Computed values

SnGe2SSe2 in Imm2 by r2SCAN+rVV10 (remark: doubtful: it includes the strain energy of another functional's geometry) -> heat of formation -0.26 eV atom⁻¹
PtAsS in P213 by PET-MAD-S 1.6 (machine-learned potential) -> heat of formation -0.49 eV atom⁻¹
MgHg2Zn3Te6 in P3m1 by WC (remark: doubtful: it includes the strain energy of another functional's geometry) -> heat of formation -0.36 eV atom⁻¹
Na2CdSTe in P3m1 by RPA@r2SCAN (remark: doubtful: it includes the strain energy of another functional's geometry) -> heat of formation -1.06 eV atom⁻¹
TaSe2 in P2_1/c by r2SCAN meta-GGA -> heat of formation -0.75 eV atom⁻¹
Mn5Ru in P-62m by r2SCAN+rVV10 -> heat of formation 0.41 eV atom⁻¹
YLuGe2O7 in C2 by BLYP (remark: doubtful: it includes the strain energy of another functional's geometry) -> heat of formation -2.54 eV atom⁻¹
Rb2CsNbO4 in I-42m by HSE06 hybrid DFT -> heat of formation -2.24 eV atom⁻¹
PbHg2SeTe2 in I4/mmm by DFT (PBEsol) -> heat of formation -0.19 eV atom⁻¹
Ba2LuWO6 in P4/mmm by DFT (PBEsol) -> heat of formation -2.89 eV atom⁻¹
SrLaPt2P2 in P-3m1 by PET-OMat-S (machine-learned potential) -> heat of formation -1.27 eV atom⁻¹
Ga7Sb3As4 in R3m by DFT (PBEsol) -> heat of formation -0.20 eV atom⁻¹
HfZrB in P2_1/m, P21/m ordering, 64% unlike pairs by DFT (PBEsol) -> heat of formation -0.52 eV atom⁻¹
V2Ir in I4/mmm by PET-OMat-S (machine-learned potential) -> heat of formation -0.38 eV atom⁻¹
Co6Ga5Ge in Cmmm, ferromagnetic by OFR2 (remark: doubtful: it includes the strain energy of another functional's geometry) -> heat of formation -0.24 eV atom⁻¹
SrTiSb in I4/mmm by SevenNet-l3i5 (machine-learned potential) (remark: doubtful: it relaxed to a cell whose proportions differ from the given one's by over 8%) -> heat of formation -0.62 eV atom⁻¹
AuSbS in C2/m by r2SCAN meta-GGA -> heat of formation -0.11 eV atom⁻¹
Al3B2As5 in Imm2 by rSCAN (remark: doubtful: it includes the strain energy of another functional's geometry) -> heat of formation -0.26 eV atom⁻¹
CuNi4In in P-6m2 by SevenNet-l3i5 (machine-learned potential) -> heat of formation 0.06 eV atom⁻¹
Pt5NiGeSi2 in I-4m2 by DFT (PBEsol) -> heat of formation -0.58 eV atom⁻¹
AgCu3Al6 in P3m1 by DFT (PBEsol) -> heat of formation -0.11 eV atom⁻¹
Sc2BiSb in P-6m2 by r2SCAN-L (remark: doubtful: it includes the strain energy of another functional's geometry) -> heat of formation -0.91 eV atom⁻¹
Cd4SnTe5 in R-3m by DFT (PBEsol) -> heat of formation -0.29 eV atom⁻¹
WPd2Ni2 in C2/m by MACE-MPA-0 (machine-learned potential) -> heat of formation -0.06 eV atom⁻¹
CsRbLi2SnO4 in P-1 by MACE-MPA-0+D3(BJ) (machine-learned potential) -> heat of formation -1.87 eV atom⁻¹
La9Mn2Sn3 in P-3m1 by PET-OMat-S (machine-learned potential) -> heat of formation -0.33 eV atom⁻¹
ordered Hf0.25Ti0.75Si in Pmmm by DFT-LDA (remark: doubtful: it includes the strain energy of another functional's geometry) -> heat of formation -0.57 eV atom⁻¹
In2Ga3P4Sb in R3m by PET-MAD-S 1.6 (machine-learned potential) -> heat of formation -0.35 eV atom⁻¹
Ti3Ni2Si3Ge in Cm by r2SCAN meta-GGA -> heat of formation -0.66 eV atom⁻¹
C18H10Cl2P2O4 in P2_1/c by r2SCAN+rVV10 (remark: doubtful: it includes the strain energy of another functional's geometry) -> heat of formation -0.17 eV atom⁻¹
MgScInSiO6 in R3 by HSE06 hybrid DFT -> heat of formation -2.73 eV atom⁻¹
PbZn3Se4 in R3m by r2SCAN+D3(BJ) (remark: doubtful: it includes the strain energy of another functional's geometry) -> heat of formation -0.68 eV atom⁻¹